Relaxed structures from a DFT study of interstitial O at the 90° Shockley partial in Ge (Fd-3m)

They can include metastable forms and reference structures, such as a clean host or a free molecule. Learned potentials proposed many of the starting structures, and made any amorphous part.

The defect in the dipole's cell (Ge576O), relaxed in r2SCAN:
577
Lattice="19.6666 -19.7399 -0.006 21.9507 19.7399 -0.0039 0 0 16.0607" pbc="T T T"
Ge 17.181 -13.576 0.035
Ge 24.113 -13.55 0.035
Ge 19.493 -12.746 0.03
Ge 26.38 -12.671 0.03
Ge 12.453 -10.296 0.025
Ge 7.8 -6.943 0.046
Ge 10.133 -6.045 0.042
Ge 32.017 3.596 -0.001
Ge 32.05 6.095 0.004
Ge 34.399 6.936 0.028
Ge 27.409 9.459 -0.004
Ge 29.748 10.295 0.024
Ge 15.855 12.698 0.039
Ge 22.724 12.735 0.025
Ge 18.147 13.502 0
Ge 25.033 13.564 0.036
Ge 18.084 15.933 0.021
Ge 21.943 -16.856 0.082
Ge 17.278 -16.037 0.078
Ge 10.124 -3.522 0.064
Ge 33.296 -3.005 0.089
Ge 5.289 -2.869 0.1
Ge 39.806 -0.43 0.077
Ge 37.515 0.401 0.058
Ge 36.926 2.824 0.082
Ge 9.037 3.032 0.113
Ge 4.545 3.734 0.091
Ge 24.937 16.025 0.073
Ge 20.33 16.838 0.057
Ge 2.605 0.422 0.171
Ge 4.955 -0.408 0.251
Ge 33.535 -0.605 0.548
Ge 9.489 0.653 0.539
Ge 11.861 0.668 1.49
Ge 16.44 -0.42 1.769
Ge 23.377 -0.415 1.843
Ge 30.01 -0.439 1.845
O 34.834 -0.263 1.77
Ge 18.797 0.407 1.838
Ge 25.735 0.416 1.805
Ge 29.783 -10.21 1.946
Ge 32.103 -7.057 1.945
Ge 20.653 -6.181 1.948
Ge 27.539 -6.151 1.942
Ge 20.765 -3.715 1.911
Ge 27.621 -3.705 1.924
Ge 13.729 -3.636 1.896
Ge 16.13 -2.87 1.896
Ge 23.098 -2.869 1.909
Ge 19.089 2.86 1.898
Ge 26.049 2.867 1.914
Ge 12.303 3.05 1.865
Ge 28.443 3.646 1.924
Ge 21.421 3.699 1.913
Ge 14.615 3.755 1.883
Ge 14.675 6.196 1.926
Ge 21.538 6.16 1.95
Ge 16.978 6.992 1.949
Ge 10.122 7.113 1.941
Ge 12.437 10.261 1.948
Ge 20.664 -13.569 2.04
Ge 15.939 -12.819 2.031
Ge 22.957 -12.731 2.036
Ge 15.941 -10.325 2
Ge 22.921 -10.274 1.995
Ge 18.277 -9.489 1.991
Ge 11.284 -9.432 2.032
Ge 25.213 -9.422 1.989
Ge 18.321 -7.015 1.953
Ge 25.238 -6.975 1.956
Ge 11.304 -6.92 2.036
Ge 13.662 -6.123 1.954
Ge 29.924 -2.91 1.954
Ge 36.556 -0.636 2.018
Ge 35.548 6.027 2.036
Ge 28.529 6.129 1.967
Ge 7.853 6.264 2.048
Ge 30.888 6.928 2.031
Ge 23.867 6.992 1.961
Ge 17.005 9.436 1.99
Ge 30.91 9.434 2.032
Ge 23.908 9.457 1.996
Ge 19.301 10.265 1.995
Ge 26.235 10.281 2.007
Ge 19.273 12.716 2.032
Ge 26.218 12.753 2.04
Ge 21.563 13.555 2.04
Ge 18.484 -16.867 2.082
Ge 20.773 -16.025 2.082
Ge 34.384 -6.229 2.055
Ge 6.591 -6.144 2.059
Ge 34.358 -3.792 2.123
Ge 6.516 -3.67 2.096
Ge 36.668 -3.062 2.062
Ge 8.834 -2.77 2.111
Ge 33.063 2.771 2.087
Ge 5.691 2.897 2.109
Ge 35.547 3.491 2.062
Ge 7.911 3.831 2.108
Ge 21.465 16.011 2.077
Ge 23.751 16.85 2.09
Ge 1.501 -0.426 2.178
Ge 40.774 0.41 2.151
Ge 6.06 0.445 2.284
Ge 32.238 0.423 2.3
Ge 8.438 -0.326 2.475
Ge 12.928 -0.314 3.573
Ge 15.323 0.421 3.752
Ge 28.633 -7.018 3.945
Ge 30.946 -6.307 3.942
Ge 30.957 -3.902 3.939
Ge 17.277 -3.71 3.91
Ge 24.192 -3.708 3.926
Ge 19.636 -2.885 3.915
Ge 26.5 -2.881 3.923
Ge 12.562 -2.766 3.895
Ge 19.914 -0.429 3.852
Ge 26.653 -0.423 3.891
Ge 22.263 0.418 3.864
Ge 28.943 0.38 3.851
Ge 15.663 2.868 3.882
Ge 22.548 2.872 3.92
Ge 17.981 3.69 3.91
Ge 24.903 3.704 3.928
Ge 11.256 3.936 3.897
Ge 11.26 6.339 3.936
Ge 13.574 7.043 3.936
Ge 17.161 -13.594 4.04
Ge 24.105 -13.56 4.049
Ge 19.477 -12.76 4.037
Ge 26.371 -12.686 4.044
Ge 12.448 -10.307 4.033
Ge 19.45 -10.297 4.002
Ge 26.34 -10.252 3.999
Ge 14.785 -9.469 4.003
Ge 21.762 -9.463 3.996
Ge 28.63 -9.437 3.955
Ge 14.821 -6.981 3.964
Ge 21.791 -7.003 3.962
Ge 17.173 -6.179 3.955
Ge 24.099 -6.162 3.958
Ge 29.532 2.802 3.978
Ge 18.088 6.149 3.952
Ge 25.019 6.17 3.965
Ge 34.385 6.92 4.043
Ge 20.401 6.981 3.962
Ge 27.37 6.979 3.98
Ge 20.44 9.439 3.999
Ge 13.577 9.463 3.957
Ge 27.409 9.46 4.012
Ge 15.872 10.258 4.002
Ge 22.749 10.274 4.009
Ge 29.749 10.293 4.042
Ge 22.723 12.735 4.045
Ge 21.939 -16.862 4.097
Ge 17.248 -16.058 4.064
Ge 7.802 -6.945 4.061
Ge 10.135 -6.047 4.056
Ge 10.126 -3.523 4.079
Ge 33.167 -2.966 4.117
Ge 5.288 -2.87 4.116
Ge 39.614 -0.437 4.146
Ge 36.881 2.815 4.064
Ge 9.039 3.031 4.127
Ge 31.973 3.586 4.127
Ge 4.541 3.728 4.105
Ge 32.029 6.086 4.08
Ge 15.849 12.69 4.055
Ge 18.133 13.511 4.064
Ge 25.032 13.563 4.054
Ge 18.065 15.947 4.12
Ge 24.935 16.023 4.092
Ge 20.307 16.845 4.096
Ge 2.603 0.419 4.192
Ge 37.227 0.357 4.156
Ge 4.955 -0.41 4.268
Ge 32.535 -0.619 4.538
Ge 9.494 0.653 4.552
Ge 11.865 0.669 5.504
Ge 30.242 -0.677 5.604
Ge 16.442 -0.42 5.785
Ge 27.558 -3.772 5.93
Ge 20.76 -3.713 5.933
Ge 13.731 -3.637 5.911
Ge 29.857 -3.06 5.92
Ge 16.132 -2.871 5.912
Ge 23.088 -2.871 5.934
Ge 23.306 -0.413 5.908
Ge 18.8 0.405 5.857
Ge 25.621 0.439 5.903
Ge 19.089 2.857 5.915
Ge 12.303 3.051 5.88
Ge 21.42 3.698 5.932
Ge 14.615 3.756 5.897
Ge 14.674 6.197 5.94
Ge 15.985 -12.763 6.045
Ge 22.946 -12.742 6.048
Ge 15.965 -10.289 6.015
Ge 22.908 -10.288 6.009
Ge 29.775 -10.22 5.96
Ge 18.294 -9.469 6.006
Ge 11.286 -9.435 6.046
Ge 25.199 -9.445 6.002
Ge 32.085 -7.082 5.959
Ge 18.327 -7.003 5.969
Ge 25.216 -7.004 5.969
Ge 11.307 -6.923 6.05
Ge 20.656 -6.175 5.966
Ge 27.514 -6.203 5.951
Ge 34.355 -6.236 6.048
Ge 13.664 -6.125 5.968
Ge 26.017 2.881 5.953
Ge 28.407 3.68 5.979
Ge 21.539 6.159 5.967
Ge 28.513 6.153 6.003
Ge 16.976 6.992 5.964
Ge 23.866 6.991 5.978
Ge 10.12 7.106 5.956
Ge 17.002 9.436 6.005
Ge 23.909 9.455 6.012
Ge 12.431 10.243 5.965
Ge 19.301 10.257 6.017
Ge 26.236 10.28 6.025
Ge 18.459 -16.867 6.083
Ge 20.754 -16.032 6.088
Ge 13.66 -13.605 6.057
Ge 20.651 -13.576 6.051
Ge 6.594 -6.146 6.074
Ge 34.294 -3.8 6.104
Ge 6.52 -3.671 6.109
Ge 36.53 -2.913 6.09
Ge 8.837 -2.77 6.125
Ge 40.732 0.41 6.147
Ge 33.349 2.8 6.11
Ge 5.692 2.895 6.122
Ge 35.686 3.658 6.075
Ge 7.911 3.828 6.122
Ge 7.85 6.259 6.062
Ge 30.873 6.948 6.074
Ge 30.907 9.447 6.061
Ge 19.275 12.704 6.062
Ge 26.221 12.752 6.055
Ge 21.559 13.559 6.057
Ge 21.463 16.016 6.099
Ge 23.749 16.852 6.106
Ge 36.114 -0.467 6.202
Ge 1.473 -0.426 6.179
Ge 6.068 0.445 6.294
Ge 33.723 0.354 6.414
Ge 8.444 -0.326 6.488
Ge 12.93 -0.314 7.588
Ge 29.237 0.319 7.671
Ge 26.843 -0.419 7.818
Ge 15.324 0.423 7.768
Ge 30.947 -3.918 7.938
Ge 17.275 -3.708 7.93
Ge 24.208 -3.696 7.943
Ge 19.632 -2.884 7.938
Ge 26.523 -2.869 7.927
Ge 12.564 -2.766 7.91
Ge 19.889 -0.427 7.89
Ge 22.224 0.423 7.916
Ge 29.621 2.775 7.936
Ge 15.66 2.871 7.899
Ge 22.537 2.875 7.946
Ge 17.979 3.688 7.925
Ge 11.256 3.936 7.913
Ge 19.459 -10.285 8.019
Ge 26.338 -10.256 8.014
Ge 14.792 -9.461 8.019
Ge 21.77 -9.455 8.013
Ge 28.628 -9.443 7.972
Ge 14.823 -6.975 7.982
Ge 21.801 -6.995 7.978
Ge 28.63 -7.025 7.962
Ge 30.946 -6.318 7.961
Ge 17.175 -6.175 7.972
Ge 24.111 -6.155 7.973
Ge 24.89 3.714 7.962
Ge 18.087 6.146 7.965
Ge 25.013 6.178 7.99
Ge 11.26 6.338 7.952
Ge 13.575 7.041 7.954
Ge 20.4 6.977 7.979
Ge 27.361 6.992 8.01
Ge 20.441 9.433 8.016
Ge 13.577 9.46 7.975
Ge 27.408 9.47 8.035
Ge 15.868 10.269 8.012
Ge 22.748 10.274 8.022
Ge 21.933 -16.861 8.103
Ge 17.281 -16.035 8.091
Ge 17.179 -13.573 8.059
Ge 24.103 -13.561 8.062
Ge 19.491 -12.748 8.055
Ge 26.369 -12.689 8.058
Ge 12.453 -10.294 8.053
Ge 7.803 -6.939 8.08
Ge 10.137 -6.046 8.071
Ge 10.129 -3.523 8.093
Ge 33.17 -3.008 8.133
Ge 5.293 -2.868 8.127
Ge 36.921 2.864 8.096
Ge 9.039 3.031 8.142
Ge 32.07 3.528 8.096
Ge 4.537 3.726 8.115
Ge 32.064 6.052 8.074
Ge 34.403 6.94 8.062
Ge 29.747 10.302 8.065
Ge 15.837 12.705 8.055
Ge 22.726 12.735 8.056
Ge 18.112 13.555 8.056
Ge 25.034 13.565 8.066
Ge 18.016 16.008 8.098
Ge 24.941 16.025 8.102
Ge 20.285 16.854 8.103
Ge 39.618 -0.427 8.159
Ge 2.603 0.42 8.184
Ge 37.246 0.399 8.184
Ge 4.956 -0.408 8.27
Ge 32.718 -0.627 8.55
Ge 9.499 0.654 8.565
Ge 11.867 0.67 9.519
Ge 30.353 -0.644 9.581
Ge 16.43 -0.419 9.809
Ge 20.772 -3.707 9.948
Ge 27.596 -3.74 9.937
Ge 13.729 -3.635 9.929
Ge 29.911 -3.028 9.928
Ge 16.128 -2.87 9.93
Ge 23.105 -2.863 9.947
Ge 23.391 -0.411 9.894
Ge 18.782 0.409 9.886
Ge 25.754 0.419 9.854
Ge 19.08 2.86 9.935
Ge 26.062 2.871 9.948
Ge 12.303 3.052 9.896
Ge 14.614 3.76 9.916
Ge 15.971 -10.28 10.032
Ge 22.919 -10.277 10.025
Ge 29.776 -10.22 9.978
Ge 18.301 -9.461 10.022
Ge 25.21 -9.432 10.018
Ge 32.091 -7.082 9.979
Ge 18.334 -6.996 9.985
Ge 25.232 -6.987 9.985
Ge 20.665 -6.169 9.982
Ge 27.533 -6.18 9.967
Ge 13.664 -6.122 9.985
Ge 28.466 3.644 9.953
Ge 21.411 3.699 9.953
Ge 28.536 6.129 9.999
Ge 14.672 6.202 9.96
Ge 21.535 6.157 9.983
Ge 16.976 6.993 9.975
Ge 23.859 6.998 9.997
Ge 10.119 7.106 9.973
Ge 17.002 9.437 10.01
Ge 23.907 9.46 10.027
Ge 12.433 10.243 9.984
Ge 19.296 10.271 10.02
Ge 26.233 10.289 10.041
Ge 18.486 -16.856 10.103
Ge 20.775 -16.022 10.106
Ge 13.67 -13.594 10.078
Ge 20.665 -13.565 10.068
Ge 15.996 -12.754 10.064
Ge 22.957 -12.733 10.064
Ge 11.289 -9.429 10.064
Ge 11.306 -6.919 10.067
Ge 34.365 -6.243 10.068
Ge 6.593 -6.137 10.088
Ge 34.308 -3.809 10.126
Ge 6.522 -3.665 10.122
Ge 36.54 -2.899 10.11
Ge 8.84 -2.769 10.138
Ge 40.778 0.423 10.137
Ge 33.381 2.774 10.134
Ge 5.687 2.896 10.135
Ge 35.703 3.67 10.101
Ge 7.907 3.829 10.136
Ge 7.849 6.26 10.078
Ge 30.898 6.923 10.07
Ge 30.917 9.433 10.067
Ge 19.267 12.725 10.052
Ge 26.221 12.758 10.069
Ge 21.559 13.56 10.063
Ge 21.463 16.016 10.096
Ge 23.75 16.852 10.111
Ge 1.503 -0.423 10.179
Ge 36.182 -0.444 10.243
Ge 6.072 0.446 10.299
Ge 8.446 -0.324 10.498
Ge 33.796 0.331 10.495
Ge 12.92 -0.314 11.607
Ge 29.311 0.332 11.686
Ge 26.902 -0.413 11.831
Ge 15.312 0.423 11.787
Ge 17.281 -3.705 11.944
Ge 19.64 -2.88 11.95
Ge 26.551 -2.857 11.941
Ge 12.56 -2.765 11.927
Ge 19.922 -0.426 11.891
Ge 22.276 0.419 11.904
Ge 15.658 2.87 11.915
Ge 17.974 3.695 11.944
Ge 11.254 3.937 11.929
Ge 19.468 -10.277 12.035
Ge 26.344 -10.248 12.031
Ge 14.796 -9.455 12.036
Ge 21.779 -9.447 12.029
Ge 28.634 -9.433 11.988
Ge 14.826 -6.971 11.998
Ge 21.812 -6.987 11.994
Ge 28.641 -7.013 11.979
Ge 30.956 -6.304 11.98
Ge 17.179 -6.171 11.987
Ge 24.123 -6.145 11.989
Ge 30.97 -3.901 11.961
Ge 24.229 -3.686 11.955
Ge 29.647 2.787 11.951
Ge 22.551 2.874 11.95
Ge 24.907 3.705 11.954
Ge 18.083 6.154 11.982
Ge 25.019 6.172 11.993
Ge 11.259 6.34 11.97
Ge 13.571 7.05 11.975
Ge 20.397 6.981 11.99
Ge 27.369 6.981 12.003
Ge 20.441 9.435 12.018
Ge 13.575 9.473 12
Ge 27.41 9.463 12.039
Ge 15.876 10.256 12.024
Ge 22.747 10.276 12.036
Ge 21.941 -16.856 12.124
Ge 17.302 -16.022 12.109
Ge 17.193 -13.561 12.076
Ge 24.108 -13.555 12.08
Ge 19.503 -12.738 12.071
Ge 26.374 -12.683 12.075
Ge 12.457 -10.288 12.07
Ge 7.801 -6.937 12.088
Ge 10.135 -6.045 12.087
Ge 10.125 -3.522 12.11
Ge 5.294 -2.867 12.14
Ge 36.95 2.871 12.113
Ge 32.096 3.532 12.108
Ge 4.542 3.732 12.135
Ge 32.075 6.056 12.087
Ge 34.413 6.948 12.08
Ge 29.747 10.303 12.065
Ge 15.855 12.685 12.063
Ge 22.727 12.736 12.065
Ge 18.126 13.546 12.064
Ge 25.035 13.566 12.079
Ge 18.043 15.996 12.098
Ge 24.943 16.025 12.111
Ge 20.308 16.849 12.108
Ge 33.204 -3.021 12.166
Ge 39.712 -0.424 12.151
Ge 2.631 0.427 12.186
Ge 37.385 0.42 12.16
Ge 9.035 3.033 12.157
Ge 4.973 -0.406 12.279
Ge 32.793 -0.64 12.623
Ge 9.486 0.655 12.584
Ge 11.856 0.669 13.537
Ge 30.416 -0.622 13.623
Ge 16.438 -0.419 13.816
Ge 13.729 -3.636 13.943
Ge 29.927 -2.995 13.944
Ge 16.129 -2.87 13.943
Ge 23.407 -0.409 13.904
Ge 18.796 0.408 13.885
Ge 25.774 0.422 13.861
Ge 19.088 2.861 13.944
Ge 12.3 3.05 13.911
Ge 28.446 3.658 13.947
Ge 14.611 3.757 13.93
Ge 15.976 -10.275 14.048
Ge 22.923 -10.272 14.043
Ge 29.779 -10.209 13.996
Ge 18.305 -9.457 14.038
Ge 25.215 -9.424 14.035
Ge 18.338 -6.992 14
Ge 25.242 -6.979 14.002
Ge 32.09 -7.045 14.014
Ge 20.668 -6.165 13.996
Ge 27.545 -6.167 13.985
Ge 13.664 -6.122 14.001
Ge 20.78 -3.703 13.96
Ge 27.613 -3.728 13.958
Ge 23.115 -2.859 13.959
Ge 26.056 2.875 13.953
Ge 21.421 3.701 13.959
Ge 28.528 6.139 14.004
Ge 14.673 6.197 13.973
Ge 21.537 6.162 13.994
Ge 16.974 6.997 13.996
Ge 23.866 6.992 14.005
Ge 10.121 7.114 13.99
Ge 17.002 9.442 14.033
Ge 23.908 9.457 14.039
Ge 12.43 10.271 14.011
Ge 19.304 10.253 14.028
Ge 18.485 -16.857 14.129
Ge 20.775 -16.018 14.128
Ge 13.685 -13.586 14.094
Ge 20.666 -13.562 14.087
Ge 16.006 -12.746 14.08
Ge 22.959 -12.728 14.083
Ge 11.288 -9.43 14.079
Ge 11.306 -6.919 14.083
Ge 34.39 -6.273 14.076
Ge 6.591 -6.143 14.103
Ge 34.361 -3.855 14.13
Ge 6.516 -3.669 14.139
Ge 36.581 -2.922 14.108
Ge 40.852 0.431 14.133
Ge 33.411 2.797 14.146
Ge 35.727 3.681 14.12
Ge 7.852 6.265 14.095
Ge 30.882 6.951 14.06
Ge 30.91 9.45 14.07
Ge 26.236 10.281 14.052
Ge 19.284 12.698 14.052
Ge 26.219 12.753 14.084
Ge 21.568 13.554 14.076
Ge 21.479 16.009 14.105
Ge 23.762 16.852 14.123
Ge 8.833 -2.769 14.156
Ge 36.352 -0.451 14.174
Ge 1.551 -0.419 14.185
Ge 5.69 2.899 14.154
Ge 7.91 3.832 14.154
Ge 6.058 0.446 14.325
Ge 34.046 0.388 14.413
Ge 8.435 -0.325 14.52
Ge 12.924 -0.314 15.619
Ge 29.323 0.359 15.716
Ge 26.91 -0.419 15.844
Ge 15.32 0.422 15.797
Ge 12.56 -2.765 15.941
Ge 19.914 -0.426 15.897
Ge 22.264 0.421 15.904
Ge 29.608 2.817 15.947
Ge 15.662 2.869 15.927
Ge 11.254 3.937 15.944
Ge 26.356 -10.231 16.047
Ge 21.774 -9.45 16.045
Ge 28.648 -9.403 16.006
Ge 14.824 -6.976 16.013
Ge 21.808 -6.99 16.008
Ge 28.666 -6.973 16.001
Ge 17.176 -6.175 16.001
Ge 30.974 -6.2 16.013
Ge 24.12 -6.146 16.004
Ge 30.999 -3.76 16.009
Ge 17.279 -3.708 15.956
Ge 24.228 -3.687 15.971
Ge 19.637 -2.882 15.96
Ge 26.553 -2.86 15.961
Ge 22.552 2.874 15.963
Ge 17.98 3.692 15.955
Ge 24.909 3.703 15.968
Ge 18.088 6.15 15.996
Ge 25.02 6.17 16.009
Ge 11.261 6.339 15.983
Ge 13.574 7.043 15.985
Ge 20.4 6.983 16.007
Ge 27.371 6.976 16.022
Ge 20.44 9.44 16.041
Ge 13.581 9.464 16.007
Ge 19.461 -10.284 16.051
Ge 14.79 -9.463 16.051
Ge 15.874 10.264 16.051
Ge 22.749 10.275 16.052
